DFT results

When CsRbGeBrCl3 (Imm2) is calculated with HSE06, the ρ is 3.211 g/cm^3, the ⟨d_NN⟩ is 2.858 angstrom, the lattice constant a is 5.283 angstrom, the lattice parameter b is 5.489 angstrom, the unit-cell edge length c is 17.02 angstrom and the mean nearest-neighbour (NN) separation for bromine is 2.744 angstrom.
We ran PBEsol on rhombohedral Au1 In2 (R-3m, #166) and found that its ρ is 10.06 g/cm^3, its ⟨d_NN⟩ is 2.823 angstrom, its lattice constant a is 3.592 angstrom, its unit-cell edge length c is 18.90 angstrom and its mean bond length between the Au site and its 12 nearest neighbours is 3.208 angstrom. Measurements on Au1 In2 (Fm-3m) find a density of 10.3 g/cm³.
When orthorhombic Al1 Zr3 (Pmmn, #59) is calculated with r²SCAN, the ρ is 5.875 g/cm^3, the ⟨d_NN⟩ is 3.014 angstrom, the lattice constant a is 5.079 angstrom, the lattice parameter b is 6.040 angstrom, the unit-cell edge length c is 5.540 angstrom and the mean bond length between the Al site and its 12 nearest neighbours is 3.097 angstrom. Measurements on Al1 Zr3 (Pm-3m) find a density of 5.971 g/cm³ (X-ray density).
When C15 NdIr2 is calculated with PBEsol (remark: doubtful), the ρ is 16.42 g/cm^3.
When CsRbY2O4 (P-6m2) is calculated with r²SCAN, the ρ is 5.379 g/cm^3, the ⟨d_NN⟩ is 2.488 angstrom, the lattice constant a is 3.508 angstrom, the unit-cell edge length c is 13.33 angstrom and the mean bond length between the Y site and its 6 nearest neighbours is 2.321 angstrom.
We ran r²SCAN on tetragonal F2 Se1 Sr2 (I4/mmm, #139) and found that its ρ is 4.694 g/cm^3, its ⟨d_NN⟩ is 2.640 angstrom, its lattice constant a is 3.990 angstrom, its unit-cell edge length c is 12.98 angstrom and its mean bond length between the Sr site and its 4 nearest neighbours is 2.463 angstrom.
We ran PBEsol on monoclinic ordered KGaSTe0.5Se0.5 (Pm, #6) and found that its ρ is 3.239 g/cm^3, its ⟨d_NN⟩ is 2.460 angstrom, its lattice constant a is 4.468 angstrom, its lattice parameter b is 3.949 angstrom, its unit-cell edge length c is 14.21 angstrom and its conventional-cell β is 92.71 degrees.
When Ta2WSiC4 (P3m1) is calculated with r²SCAN, the ρ is 10.05 g/cm^3, the ⟨d_NN⟩ is 1.977 angstrom, the lattice constant a is 3.251 angstrom, the unit-cell edge length c is 11.22 angstrom and the mean bond length between the W site and its 4 nearest neighbours is 2.061 angstrom.
We ran r²SCAN on orthorhombic Al2 S1 Te2 (Imm2, #44) and found that its ρ is 3.821 g/cm^3, its ⟨d_NN⟩ is 2.379 angstrom, its lattice constant a is 4.148 angstrom, its lattice parameter b is 12.06 angstrom, its unit-cell edge length c is 5.925 angstrom and its Al-site bond distance averaged over the first neighbor shell is 2.199 angstrom.
When PbZn3Hg2S5Se (Cm) is calculated with HSE06, the ρ is 6.010 g/cm^3, the ⟨d_NN⟩ is 2.449 angstrom, the lattice constant a is 18.06 angstrom, the lattice parameter b is 4.020 angstrom, the unit-cell edge length c is 8.017 angstrom and the conventional-cell β is 97.64 degrees.
When Sc5Co4Cu (P4/mmm) is calculated with r²SCAN, the ρ is 5.686 g/cm^3, the unit-cell edge length c is 16.07 angstrom and the mean bond length between the Cu site and its 8 nearest neighbours is 2.814 angstrom.
When rhombohedral ordered Mo1.5W1.5Pt (R32, #155) is calculated with PBEsol, the ρ is 16.62 g/cm^3, the ⟨d_NN⟩ is 2.558 angstrom, the lattice constant a is 7.030 angstrom, the unit-cell edge length c is 8.610 angstrom and the mean bond length between the W site and its 14 nearest neighbours is 2.889 angstrom.
When MgLu3O (Pm-3m) is calculated with PBEsol, the ρ is 9.344 g/cm^3, the ⟨d_NN⟩ is 2.517 angstrom, the lattice constant a is 4.648 angstrom and the mean bond length between the Lu site and its 2 nearest neighbours is 2.324 angstrom.
When RbLi2H3 (Immm) is calculated with r²SCAN, the ρ is 2.138 g/cm^3, the ⟨d_NN⟩ is 2.119 angstrom, the lattice constant a is 3.962 angstrom, the lattice parameter b is 3.977 angstrom, the unit-cell edge length c is 10.09 angstrom and the mean bond length between the Li site and its 5 nearest neighbours is 2.044 angstrom.
When ReCr5 (P2/m) is calculated with r²SCAN (remark: doubtful), the ρ is 9.594 g/cm^3, the ⟨d_NN⟩ is 2.546 angstrom and the average distance between Re and its 8 nearest neighbours is 2.565 angstrom.
We ran r²SCAN on tetragonal Bi2 S3 (P-421c, #114) and found that its ρ is 5.658 g/cm^3, its ⟨d_NN⟩ is 2.635 angstrom, its lattice constant a is 9.362 angstrom, its unit-cell edge length c is 6.886 angstrom and its S-site bond distance averaged over the first neighbor shell is 2.726 angstrom. Experiment gives Bi2 S3 (orthorhombic, Pnma) a density of 6.78 g/cm³ (298 K).
We ran PBEsol on Rb2Mg2AsBi (P4mm) and found that its ρ is 4.415 g/cm^3, its ⟨d_NN⟩ is 3.090 angstrom, its lattice constant a is 4.756 angstrom, its unit-cell edge length c is 8.370 angstrom and its mean bond length between the Rb site and its 13 nearest neighbours is 3.861 angstrom.
We ran r²SCAN on TaW2 (Cmcm) and found that its ρ is 18.42 g/cm^3, its ⟨d_NN⟩ is 2.732 angstrom, its lattice constant a is 3.204 angstrom, its lattice parameter b is 13.63 angstrom, its unit-cell edge length c is 4.530 angstrom and its mean bond length between the W site and its 8 nearest neighbours is 2.769 angstrom.
When CuAlSiO4 (Imma) is calculated with r²SCAN, the ρ is 4.710 g/cm^3, the ⟨d_NN⟩ is 1.754 angstrom, the lattice constant a is 5.407 angstrom, the lattice parameter b is 5.989 angstrom, the unit-cell edge length c is 7.952 angstrom and the mean bond length between the Al site and its 6 nearest neighbours is 1.977 angstrom.
We ran r²SCAN on tetragonal In1 Nb1 Ta1 (I4mm, #107) and found that its ρ is 11.18 g/cm^3, its ⟨d_NN⟩ is 2.867 angstrom, its lattice constant a is 3.493 angstrom, its unit-cell edge length c is 9.462 angstrom and its mean bond length between the In site and its 10 nearest neighbours is 3.007 angstrom.
We ran HSE06 on rhombohedral Ca2 N4 Se1 Sr6 (R3m, #160) and found that its ρ is 3.543 g/cm^3, its ⟨d_NN⟩ is 2.567 angstrom, its lattice constant a is 7.766 angstrom, its unit-cell edge length c is 19.95 angstrom, its average distance between Ca and its 3 nearest neighbours is 2.468 angstrom and its average distance between Sr and its 3 nearest neighbours is 2.644 angstrom.
We ran HSE06 on rhombohedral As2 Ba1 O11 V2 (R-3m, #166) and found that its ρ is 4.154 g/cm^3, its ⟨d_NN⟩ is 1.778 angstrom, its lattice constant a is 5.265 angstrom, its unit-cell edge length c is 28.23 angstrom and its mean bond length between the V site and its 6 nearest neighbours is 1.846 angstrom.
We ran r²SCAN on orthorhombic Bi1 O10 Ta1 V2 (Amm2, #38) and found that its ρ is 4.898 g/cm^3, its ⟨d_NN⟩ is 1.789 angstrom, its lattice constant a is 6.960 angstrom, its lattice parameter b is 6.954 angstrom, its unit-cell edge length c is 9.131 angstrom and its mean bond length between the Bi site and its 5 nearest neighbours is 2.052 angstrom.
We ran r²SCAN on MgCdZn2O4 (I-42m) and found that its ρ is 5.357 g/cm^3, its ⟨d_NN⟩ is 1.995 angstrom, its lattice constant a is 4.725 angstrom, its unit-cell edge length c is 9.202 angstrom and its mean bond length between the Cd site and its 4 nearest neighbours is 2.192 angstrom.